First-principles data

Crystal & Symmetry & Method & Result \\
\hline
YFeGe$_{2}$ & P2$_{1}$/m, #11 & r²SCAN & ΔE$_{f}$ -0.47 eV atom⁻¹ \\
KTaI$_{6}$ & F$\bar{4}$3m, #216 & r²SCAN & ΔE$_{f}$ -0.80 eV atom⁻¹ \\
yttrium orthoaluminate & R$\bar{3}$c, #167 & TASK & calculated E$_{g}$,dir^TASK − E$_{g}$,fund^TASK 0.04 eV \\
GdCuZn$_{2}$P$_{3}$ & P6$_{3}$/mmc, #194 & r²SCAN & cell volume per atom 18.9 Å^3/atom \\